DFT results

When Fm-3m LaBi(100) on C2/m HgCdO2(100) is calculated with r²SCAN+rVV10, the shortest interfacial contact distance is 2.15 angstrom and the interface dipole is -1.02 eV. When Cd0.25Mg0.75S0.0625Te0.9375/MgTe on CdTe(001) is calculated with HSE06 with spin–orbit coupling, the conduction-band edge of the second layer above that of the first layer is 0.380 eV, the valence-band edge of the first layer above that of the second layer is 0.191 eV, the calculated bandgap of the first layer is 2.36 eV and the calculated bandgap of the second layer is 2.93 eV. We ran r²SCAN+rVV10 with HSE06 band edges on cubic TiN(100) on an orthorhombic Cu2ZnSiS4(010) substrate (remark: this method failed a lab check: a barrier's change between two metals on one substrate) and found that its electron injection barrier is 0.503 eV and its hole injection barrier is 2.20 eV. When the cubic TaN(100)/cubic PtIn2(110) interface is calculated with r²SCAN+rVV10, the interface separation energy is 1.62 J m-2, the shortest interfacial contact distance is 2.70 angstrom and the contact potential is -1.42 eV. We ran r²SCAN+rVV10 on the cubic NbIr3(110)/hexagonal BN(0001) interface and found that its shortest interfacial contact distance is 2.32 angstrom and its interface dipole is 1.25 eV. When the hexagonal MoC(10-10)/trigonal La2O3(01-11) interface, lattice match 3 is calculated with r²SCAN+rVV10 (remark: this method failed a lab check: work of separation), the interface separation energy is 1.41 J m-2. We ran r²SCAN+rVV10 on the cubic CoS2(100)/cubic YSe(100) interface and found that its interface separation energy is 1.83 J m-2, its shortest interfacial contact distance is 2.59 angstrom and its contact potential is 2.35 eV. When the cubic SrTe(100)/cubic CrN(100) interface is calculated with r²SCAN+rVV10, the interface separation energy is 0.679 J m-2, the shortest interfacial contact distance is 2.82 angstrom and the interface dipole is -0.411 eV.